DFT results

With PET-OMat-S (machine-learned potential), we obtain for CaTi2Pt2 [I4/mmm] an isotropic shear modulus μ (Hill approximation) of 35.46 GPa, a Young's modulus (Voigt–Reuss–Hill average) of 95.90 GPa, a C11 of 148.2 GPa, a C12 of 85.83 GPa, a C13 of 87.88 GPa and a C33 of 154.2 GPa.
Calculations on Cs₂WO₂S₂ [C2/c] with SevenNet-l3i5 (machine-learned potential) yield an isotropic shear modulus μ (Hill approximation) of 3.00 GPa, a Young's modulus (Voigt–Reuss–Hill average) of 8.04 GPa, a highest zone-center phonon frequency of the computed cell of 900.0 1/cm, a polycrystalline Poisson's ratio ν (Hill average) of 0.339, a longitudinal acoustic velocity (polycrystalline average) of 1.786 km/s and a transverse acoustic velocity v_T in polycrystalline form of 0.881 km/s.
Calculations on InAl₂NP₂ [Imm2] with PBEsol yield an isotropic shear modulus μ (Hill approximation) of 48.88 GPa, a Young's modulus (Voigt–Reuss–Hill average) of 126.1 GPa, a polycrystalline Poisson's ratio ν (Hill average) of 0.290, an empirical-model Hv of 7.381 GPa and a longitudinal acoustic velocity (polycrystalline average) of 6.655 km/s.
Calculations on SrPd₂Al₃ [P6/mmm] with SevenNet-l3i5 (machine-learned potential) yield an isotropic shear modulus μ (Hill approximation) of 27.53 GPa, a Young's modulus (Voigt–Reuss–Hill average) of 74.39 GPa, a C11 of 104.5 GPa, a C12 of 59.51 GPa, a C13 of 73.61 GPa and a C33 of 146.6 GPa.
With MACE-MPA-0 (machine-learned potential), we obtain for W₂CrFe [Fm-3m] an isotropic shear modulus μ (Hill approximation) of 96.77 GPa, a Young's modulus (Voigt–Reuss–Hill average) of 261.0 GPa, a C11 of 389.2 GPa, a C12 of 236.8 GPa, a C44 of 113.5 GPa and a polycrystalline Poisson's ratio ν (Hill average) of 0.349.
Calculations on MgLa₂SiO₆ [R-3] with PBEsol (remark: doubtful: two programs disagree under PBEsol) yield an isotropic shear modulus μ (Hill approximation) of 68.39 GPa, a Young's modulus (Voigt–Reuss–Hill average) of 181.7 GPa, a C11 of 263.1 GPa, a C12 of 154.0 GPa, a polycrystalline Poisson's ratio ν (Hill average) of 0.328 and a longitudinal acoustic velocity (polycrystalline average) of 6.429 km/s.
With PET-OMat-S (machine-learned potential), we obtain for HfSiC₂ [P6₃mc] an isotropic shear modulus μ (Hill approximation) of 45.70 GPa, a Young's modulus (Voigt–Reuss–Hill average) of 125.0 GPa, a C11 of 255.2 GPa, a C12 of 89.44 GPa, a C13 of 119.7 GPa and a C33 of 244.2 GPa.
With PET-MAD-S 1.6 (machine-learned potential), we obtain for ZnHg2TeSSe [P21] an isotropic shear modulus μ (Hill approximation) of 17.74 GPa, a Young's modulus (Voigt–Reuss–Hill average) of 47.60 GPa, a polycrystalline Poisson's ratio ν (Hill average) of 0.342, a longitudinal acoustic velocity (polycrystalline average) of 3.234 km/s, a transverse acoustic velocity v_T in polycrystalline form of 1.586 km/s and an elastic Debye temperature θ_D of 175.3 K.
With MACE-MPA-0 (machine-learned potential), we obtain for W₂GeSi₃ [Cm] an isotropic shear modulus μ (Hill approximation) of 179.3 GPa, a Young's modulus (Voigt–Reuss–Hill average) of 441.2 GPa, a polycrystalline Poisson's ratio ν (Hill average) of 0.230, a longitudinal acoustic velocity (polycrystalline average) of 7.005 km/s, a transverse acoustic velocity v_T in polycrystalline form of 4.147 km/s and an elastic Debye temperature θ_D of 568.5 K.
With PBEsol, we obtain for BaSr₂Al₂MoO₉ [P-3m1] an isotropic shear modulus μ (Hill approximation) of 98.92 GPa, a Young's modulus (Voigt–Reuss–Hill average) of 247.6 GPa, a C11 of 325.4 GPa, a C12 of 99.54 GPa, a C13 of 75.08 GPa and a C33 of 343.9 GPa.
Calculations on VMo3 [Fm-3m] with PET-OMAD-S (machine-learned potential) yield an isotropic shear modulus μ (Hill approximation) of 82.58 GPa, a Young's modulus (Voigt–Reuss–Hill average) of 222.3 GPa, a highest zone-center phonon frequency of the computed cell of 258.3 1/cm, an enthalpy of mixing ΔH_mix with respect to pure Im-3m molybdenum and Im-3m vanadium of -100.0 meV/atom, a polycrystalline Poisson's ratio ν (Hill average) of 0.346 and a longitudinal acoustic velocity (polycrystalline average) of 6.054 km/s.
Calculations on SrSc₂HfO₆ [R-3] with MACE-MPA-0 (machine-learned potential) yield an isotropic shear modulus μ (Hill approximation) of 50.83 GPa, a Young's modulus (Voigt–Reuss–Hill average) of 128.6 GPa, a C11 of 242.6 GPa, a C12 of 77.77 GPa, a C13 of 29.53 GPa and a C33 of 123.0 GPa.
Calculations on KNaLiAs [R3m] with PBEsol yield an isotropic shear modulus μ (Hill approximation) of 11.23 GPa, a Young's modulus (Voigt–Reuss–Hill average) of 27.46 GPa, a C11 of 48.64 GPa, a C12 of 10.55 GPa, a C13 of 5.17 GPa and a C33 of 22.07 GPa.
With PET-OMAD-S (machine-learned potential), we obtain for NbAl [P-6m2] an isotropic shear modulus μ (Hill approximation) of 45.77 GPa, a Young's modulus (Voigt–Reuss–Hill average) of 123.8 GPa, a C11 of 182.1 GPa, a C12 of 151.1 GPa, a C13 of 77.21 GPa and a C33 of 285.9 GPa.
With PET-OMat-S (machine-learned potential), we obtain for La₂AsSb [P4/mmm] an isotropic shear modulus μ (Hill approximation) of 30.50 GPa, a Young's modulus (Voigt–Reuss–Hill average) of 77.17 GPa, a C11 of 93.83 GPa, a C12 of 53.26 GPa, a C13 of 17.06 GPa and a C33 of 130.9 GPa.
With PET-OMAD-S (machine-learned potential), we obtain for Ag₂InGaSeTe₃ [P1] an isotropic shear modulus μ (Hill approximation) of 15.06 GPa, a Young's modulus (Voigt–Reuss–Hill average) of 40.70 GPa, a highest zone-center phonon frequency of the computed cell of 215.2 1/cm, an E_mix (ref. Ag₂In₂SeTe₃ and Ag₂Ga₂SeTe₃, both C2) of 1.129 meV/atom, a polycrystalline Poisson's ratio ν (Hill average) of 0.351 and a longitudinal acoustic velocity (polycrystalline average) of 3.321 km/s.
With Stillinger-Weber (force field), we obtain for Cd₃Hg₃Se₅Te [P3m1] an isotropic shear modulus μ (Hill approximation) of 22.34 GPa, a Young's modulus (Voigt–Reuss–Hill average) of 58.29 GPa, a C11 of 80.52 GPa, a C12 of 33.97 GPa, a C13 of 32.91 GPa and a C33 of 87.40 GPa.
Calculations on TaNiAs [P6₃/mmc] with PET-OMat-S (machine-learned potential) yield an isotropic shear modulus μ (Hill approximation) of 51.80 GPa, a Young's modulus (Voigt–Reuss–Hill average) of 142.2 GPa, a C11 of 282.3 GPa, a C12 of 179.2 GPa, a C13 of 159.7 GPa and a C33 of 181.8 GPa.
Calculations on V₅Pd [Cmmm] with PET-MAD-S 1.6 (machine-learned potential) yield an isotropic shear modulus μ (Hill approximation) of 53.01 GPa, a Young's modulus (Voigt–Reuss–Hill average) of 144.0 GPa, a polycrystalline Poisson's ratio ν (Hill average) of 0.358, a longitudinal acoustic velocity (polycrystalline average) of 5.699 km/s, a transverse acoustic velocity v_T in polycrystalline form of 2.678 km/s and an elastic Debye temperature θ_D of 376.7 K.
With SevenNet-l3i5 (machine-learned potential), we obtain for Cr₃SnGe₂ [P6/mmm] an isotropic shear modulus μ (Hill approximation) of 57.64 GPa, a Young's modulus (Voigt–Reuss–Hill average) of 152.4 GPa, a C11 of 223.5 GPa, a C12 of 108.7 GPa, a C13 of 86.59 GPa and a C33 of 278.9 GPa.
Calculations on Li₂BaSnO₄ [I-42m] with rigid-ion Morse (force field) yield an isotropic shear modulus μ (Hill approximation) of 21.14 GPa, a Young's modulus (Voigt–Reuss–Hill average) of 57.58 GPa, a C11 of 131.7 GPa, a C12 of 66.52 GPa, a C13 of 36.05 GPa and a C33 of 99.50 GPa.
Calculations on MgHg4STe4 [I-4m2] with N12 yield an isotropic shear modulus μ (Hill approximation) of 13.51 GPa, a Young's modulus (Voigt–Reuss–Hill average) of 36.35 GPa, a C11 of 63.78 GPa, a C12 of 21.85 GPa, a C13 of 33.42 GPa and a C33 of 48.71 GPa.
Calculations on YRuPO [P4/nmm] with SevenNet-l3i5 (machine-learned potential) yield an isotropic shear modulus μ (Hill approximation) of 42.93 GPa, a Young's modulus (Voigt–Reuss–Hill average) of 115.4 GPa, a C11 of 229.3 GPa, a C12 of 122.5 GPa, a C13 of 70.33 GPa and a C33 of 159.2 GPa.
Calculations on CsScC₂S₆ [R-3] with PET-OMat-S (machine-learned potential) yield an isotropic shear modulus μ (Hill approximation) of 7.96 GPa, a Young's modulus (Voigt–Reuss–Hill average) of 21.21 GPa, a C11 of 42.21 GPa, a C12 of 13.06 GPa, a C13 of 14.53 GPa and a C33 of 25.96 GPa.
Calculations on LuInSe2 [R3m] with PBEsol yield an isotropic shear modulus μ (Hill approximation) of 23.75 GPa, a Young's modulus (Voigt–Reuss–Hill average) of 60.23 GPa, a C11 of 71.01 GPa, a C12 of 23.87 GPa and a C13 of 27.88 GPa.
Calculations on Sr₂MnHgO₂Se₂ [Cm] with PET-OMat-S (machine-learned potential) yield an isotropic shear modulus μ (Hill approximation) of 20.57 GPa, a Young's modulus (Voigt–Reuss–Hill average) of 54.32 GPa, a highest zone-center phonon frequency of the computed cell of 539.3 1/cm, a polycrystalline Poisson's ratio ν (Hill average) of 0.321, a longitudinal acoustic velocity (polycrystalline average) of 3.762 km/s and a transverse acoustic velocity v_T in polycrystalline form of 1.933 km/s.
With SevenNet-l3i5 (machine-learned potential), we obtain for K2InBiCl6 [R3] an isotropic shear modulus μ (Hill approximation) of 4.69 GPa, a Young's modulus (Voigt–Reuss–Hill average) of 12.66 GPa, a C11 of 20.69 GPa, a C12 of 13.06 GPa, a C13 of 10.85 GPa and a C33 of 17.39 GPa.
Calculations on Cs₂Ag₂ZrS₃Se [P1] with r2SCAN yield an isotropic shear modulus μ (Hill approximation) of 13.58 GPa, a Young's modulus (Voigt–Reuss–Hill average) of 34.31 GPa, a polycrystalline Poisson's ratio ν (Hill average) of 0.263, a longitudinal acoustic velocity (polycrystalline average) of 3.044 km/s and a transverse acoustic velocity v_T in polycrystalline form of 1.726 km/s.
Calculations on alpha-MgSO₄ with r2SCAN yield an isotropic shear modulus μ (Hill approximation) of 58.12 GPa, a Young's modulus (Voigt–Reuss–Hill average) of 140.3 GPa, a highest zone-center phonon frequency of the computed cell of 1244 1/cm, a polycrystalline Poisson's ratio ν (Hill average) of 0.207, a longitudinal acoustic velocity (polycrystalline average) of 7.177 km/s and a transverse acoustic velocity v_T in polycrystalline form of 4.362 km/s.
With PET-OMAD-S (machine-learned potential), we obtain for Ca2PtAu [Fm-3m] an isotropic shear modulus μ (Hill approximation) of 26.33 GPa, a Young's modulus (Voigt–Reuss–Hill average) of 69.54 GPa, a C11 of 89.58 GPa, a C12 of 52.13 GPa, a C44 of 33.08 GPa and a polycrystalline Poisson's ratio ν (Hill average) of 0.321.
With MACE-MPA-0 (machine-learned potential), we obtain for Zn₂InNO₂ [Cmc2₁] an isotropic shear modulus μ (Hill approximation) of 37.49 GPa, a Young's modulus (Voigt–Reuss–Hill average) of 100.4 GPa, a polycrystalline Poisson's ratio ν (Hill average) of 0.339, a longitudinal acoustic velocity (polycrystalline average) of 5.090 km/s, a transverse acoustic velocity v_T in polycrystalline form of 2.512 km/s and an elastic Debye temperature θ_D of 351.9 K.
With PET-OMAD-S (machine-learned potential), we obtain for In₅N₂As₂Sb [R3m] an isotropic shear modulus μ (Hill approximation) of 21.31 GPa, a Young's modulus (Voigt–Reuss–Hill average) of 57.53 GPa, a C11 of 90.72 GPa, a C12 of 48.32 GPa, a C13 of 43.82 GPa and a C33 of 126.9 GPa.